Simulation summary

Calculations on Ca2TiMoO6 in P-1 with r2SCAN+U yield an electron density of states mass of 5.3 m_e, an effective density of conduction states at 300 K of 3.1e+20 per cm³, a distance to the next conduction band of its spin of 0.00 eV, a hole mass of 4.0 m_e, a hole density of states mass of 4.1 m_e and an effective density of valence states at 300 K of 2.1e+20 per cm³.

Calculations on Y2Co2O7 in R-3 with r2SCAN+U yield an electron density of states mass of 0.76 m_e, an effective density of conduction states at 300 K of 1.7e+19 per cm³, a distance to the next conduction band of its spin of 0.17 eV, a distance to the conduction bottom of the other spin of 0.03 eV, a hole mass of 4.4 m_e and a hole density of states mass of 4.7 m_e.

Calculations on BaPr2PdO5 in P4/mbm with DFT (r2SCAN) yield an electron density of states mass of 9.1 m_e, an effective density of conduction states at 300 K of 6.8e+20 per cm³, a distance to the next conduction band of 0.00 eV, a hole mass of 3.8 m_e, a hole density of states mass of 13 m_e and an effective density of valence states at 300 K of 1.2e+21 per cm³.

Calculations on Ba5(PO4)3F in P63/m with DFT (r2SCAN) yield an electron density of states mass of 0.52 m_e, an effective density of conduction states at 300 K of 9.5e+18 per cm³, a distance to the next conduction band of 0.62 eV, a hole mass of 11 m_e, a hole density of states mass of 12 m_e and an effective density of valence states at 300 K of 9.8e+20 per cm³.

Calculations on NaSr2LaTi4O12 in P-42m with DFT (r2SCAN) yield an electron density of states mass of 1.5 m_e, an effective density of conduction states at 300 K of 4.6e+19 per cm³, a distance to the next conduction band of 0.00 eV, a hole mass of 2.1 m_e, a hole density of states mass of 2.3 m_e and an effective density of valence states at 300 K of 8.5e+19 per cm³.

With r2SCAN+rVV10, we obtain for C10H10O2S2 in P21 an electron density of states mass of 6.7 m_e, an effective density of conduction states at 300 K of 4.3e+20 per cm³, a distance to the next conduction band of 0.01 eV, a hole mass of 3.3 m_e, a hole density of states mass of 4.2 m_e and an effective density of valence states at 300 K of 2.2e+20 per cm³.

With r2SCAN+rVV10, we obtain for KPuBr5 in C2/c an electron density of states mass of 9.9 m_e, an effective density of conduction states at 300 K of 7.8e+20 per cm³, a distance to the next conduction band of its spin of 0.00 eV, a hole mass of 7.7 m_e, a hole density of states mass of 8.8 m_e and an effective density of valence states at 300 K of 6.5e+20 per cm³.

With r2SCAN+rVV10, we obtain for Na3TeCl7 in Cm an electron density of states mass of 3.6 m_e, an effective density of conduction states at 300 K of 1.7e+20 per cm³, a distance to the next conduction band of 0.10 eV, a hole mass of 4.8 m_e, a hole density of states mass of 6.8 m_e and an effective density of valence states at 300 K of 4.5e+20 per cm³.

Calculations on Ca2CoHfO6 in P21/c with r2SCAN+U yield an electron density of states mass of 2.6 m_e, an effective density of conduction states at 300 K of 1e+20 per cm³, a distance to the next conduction band of its spin of 0.00 eV, a hole mass of 8.6 m_e, a hole density of states mass of 12 m_e and an effective density of valence states at 300 K of 1e+21 per cm³.

With r2SCAN+rVV10, we obtain for Rb3AuS2 in R-3c an electron density of states mass of 0.62 m_e, an effective density of conduction states at 300 K of 1.2e+19 per cm³, a distance to the next conduction band of 0.78 eV, a hole mass of 7.8 m_e, a hole density of states mass of 10 m_e and an effective density of valence states at 300 K of 8e+20 per cm³.

With r2SCAN+rVV10, we obtain for Cs2TlCl5 in Pnma an electron density of states mass of 1.1 m_e, an effective density of conduction states at 300 K of 2.8e+19 per cm³, a distance to the next conduction band of 0.00 eV, a hole mass of 5.1 m_e, a hole density of states mass of 11 m_e and an effective density of valence states at 300 K of 9.1e+20 per cm³.

With DFT (r2SCAN), we obtain for AgV3O8 in P21/m an electron density of states mass of 5.3 m_e, an effective density of conduction states at 300 K of 3.1e+20 per cm³, a distance to the next conduction band of 0.01 eV, a hole mass of 7.0 m_e, a hole density of states mass of 12 m_e and an effective density of valence states at 300 K of 1e+21 per cm³.

Calculations on TlLaI in P-3m1 with r2SCAN+rVV10 yield an electron density of states mass of 2.3 m_e, an effective density of conduction states at 300 K of 8.9e+19 per cm³, a distance to the next conduction band of 0.69 eV, a hole mass of 0.61 m_e, a hole density of states mass of 0.57 m_e and an effective density of valence states at 300 K of 1.1e+19 per cm³.

With r2SCAN+rVV10, we obtain for Rb2Ce2MnSe6 in C2/m an electron density of states mass of 18 m_e, an effective density of conduction states at 300 K of 1.9e+21 per cm³, a distance to the next conduction band of its spin of 0.00 eV, a distance to the conduction bottom of the other spin of 0.11 eV, a hole mass of 17 m_e and a hole density of states mass of 11 m_e.

Calculations on half-Heusler ErAuSn in F-43m with DFT (r2SCAN) yield an electron density of states mass of 1.4 m_e, an effective density of conduction states at 300 K of 4.1e+19 per cm³, a distance to the next conduction band of 2.05 eV, a hole mass of 0.33 m_e, a hole density of states mass of 1.2 m_e and an effective density of valence states at 300 K of 3.3e+19 per cm³.

With r2SCAN+U, we obtain for Cs2Co2PaO6 in P21/m an electron density of states mass of 12 m_e, an effective density of conduction states at 300 K of 1e+21 per cm³, a distance to the next conduction band of its spin of 0.00 eV, a distance to the conduction bottom of the other spin of 1.33 eV, a hole mass of 4.4 m_e and a hole density of states mass of 5.2 m_e.

With DFT (r2SCAN), we obtain for Ba7H12F2 in P-6 an electron density of states mass of 5.0 m_e, an effective density of conduction states at 300 K of 2.8e+20 per cm³, a distance to the next conduction band of 0.06 eV, a hole mass of 3.5 m_e, a hole density of states mass of 5.0 m_e and an effective density of valence states at 300 K of 2.8e+20 per cm³.

With DFT (r2SCAN), we obtain for AgAsOF4 in P21/c an electron density of states mass of 0.50 m_e, an effective density of conduction states at 300 K of 9e+18 per cm³, a distance to the next conduction band of 0.85 eV, a hole mass of 9.7 m_e, a hole density of states mass of 12 m_e and an effective density of valence states at 300 K of 1e+21 per cm³.

With DFT (r2SCAN), we obtain for CeHO in R-3m an electron density of states mass of 8.0 m_e, an effective density of conduction states at 300 K of 5.6e+20 per cm³, a distance to the next conduction band of its spin of 0.02 eV, a hole mass of 8.4 m_e, a hole density of states mass of 9.1 m_e and an effective density of valence states at 300 K of 6.9e+20 per cm³.

Calculations on Cs2TlSb in Imm2 with r2SCAN+rVV10 yield an electron density of states mass of 2.0 m_e, an effective density of conduction states at 300 K of 6.9e+19 per cm³, a distance to the next conduction band of 1.29 eV, a hole mass of 0.99 m_e, a hole density of states mass of 2.0 m_e and an effective density of valence states at 300 K of 7.2e+19 per cm³.

With DFT (r2SCAN), we obtain for SrHfSi2O7 in P21/c an electron density of states mass of 0.48 m_e, an effective density of conduction states at 300 K of 8.4e+18 per cm³, a distance to the next conduction band of 0.37 eV, a hole mass of 4.7 m_e, a hole density of states mass of 5.7 m_e and an effective density of valence states at 300 K of 3.4e+20 per cm³.

Calculations on gamma0-lithium magnesium orthosilicate with DFT (r2SCAN) yield an electron density of states mass of 0.51 m_e, an effective density of conduction states at 300 K of 9.2e+18 per cm³, a distance to the next conduction band of 1.26 eV, a hole mass of 5.6 m_e, a hole density of states mass of 9.3 m_e and an effective density of valence states at 300 K of 7.2e+20 per cm³.

Calculations on CaEu(OH)2Br2 in P3m1 with DFT (r2SCAN) yield an electron density of states mass of 0.24 m_e, an effective density of conduction states at 300 K of 2.9e+18 per cm³, a distance to the next conduction band of its spin of 0.76 eV, a distance to the conduction bottom of the other spin of 0.13 eV, a hole mass of 20 m_e and a hole density of states mass of 13 m_e.

Calculations on MgTiO(BO3) in Pmc21 with r2SCAN+U yield an electron density of states mass of 16 m_e, an effective density of conduction states at 300 K of 1.6e+21 per cm³, a distance to the next conduction band of its spin of 0.00 eV, a hole density of states mass of 33 m_e, an effective density of valence states at 300 K of 4.7e+21 per cm³ and a distance to the next valence band of its spin of 0.00 eV.

With r2SCAN+rVV10, we obtain for Nb3TeI3Cl4 in P3m1 an electron density of states mass of 7.0 m_e, an effective density of conduction states at 300 K of 4.6e+20 per cm³, a distance to the next conduction band of 0.63 eV, a hole mass of 11 m_e, a hole density of states mass of 20 m_e and an effective density of valence states at 300 K of 2.2e+21 per cm³.

Calculations on Ac(OH)2Cl in Pnma with DFT (r2SCAN) yield an electron density of states mass of 0.41 m_e, an effective density of conduction states at 300 K of 6.5e+18 per cm³, a distance to the next conduction band of 0.16 eV, a hole mass of 1.8 m_e, a hole density of states mass of 1.9 m_e and an effective density of valence states at 300 K of 6.4e+19 per cm³.

Calculations on Fe2O(SO4)2 in C2/m with r2SCAN+U yield an electron density of states mass of 21 m_e, an effective density of conduction states at 300 K of 2.3e+21 per cm³, a distance to the next conduction band of its spin of 0.00 eV, a hole mass of 9.7 m_e, a hole density of states mass of 11 m_e and an effective density of valence states at 300 K of 9.7e+20 per cm³.

With DFT (r2SCAN), we obtain for Ti2Ni2InBi in I-42d an electron density of states mass of 2.0 m_e, an effective density of conduction states at 300 K of 7.1e+19 per cm³, a distance to the next conduction band of 0.00 eV, a hole mass of 1.3 m_e, a hole density of states mass of 4.1 m_e and an effective density of valence states at 300 K of 2.1e+20 per cm³.

Calculations on CsCuRhF6 in Imma with DFT (r2SCAN) yield an electron density of states mass of 8.2 m_e, an effective density of conduction states at 300 K of 5.9e+20 per cm³, a distance to the next conduction band of its spin of 0.42 eV, a hole mass of 5.5 m_e, a hole density of states mass of 4.9 m_e and an effective density of valence states at 300 K of 2.8e+20 per cm³.

Calculations on BiTeO4F in C2/m with DFT (r2SCAN) yield an electron density of states mass of 1.8 m_e, an effective density of conduction states at 300 K of 6.1e+19 per cm³, a distance to the next conduction band of 0.19 eV, a hole mass of 1.1 m_e, a hole density of states mass of 3.3 m_e and an effective density of valence states at 300 K of 1.5e+20 per cm³.

With r2SCAN+rVV10, we obtain for C28H26Mn2N4O10 in P-1 an electron density of states mass of 3.1 m_e, an effective density of conduction states at 300 K of 1.4e+20 per cm³, a distance to the next conduction band of its spin of 0.16 eV, a distance to the conduction bottom of the other spin of 0.13 eV, a hole mass of 37 m_e and a hole density of states mass of 8.5 m_e.

Calculations on ordered Sc0.125Al0.875N in Cm with DFT (r2SCAN) yield an electron density of states mass of 0.31 m_e, an effective density of conduction states at 300 K of 4.4e+18 per cm³, a distance to the next conduction band of 0.48 eV, a hole mass of 3.2 m_e, a hole density of states mass of 8.4 m_e and an effective density of valence states at 300 K of 6.1e+20 per cm³.